Computed values

compound & space group & method & result \\
\hline
Ag1 Bi1 Mg2 & P4/mmm, tetragonal & r²SCAN & states at Fermi level with spin-orbit coupling 0.37 per eV per atom \\
ordered BaAl2Ge1.5Si0.5 & P-4m2, tetragonal & HSE & theoretical band gap 0.00 eV \\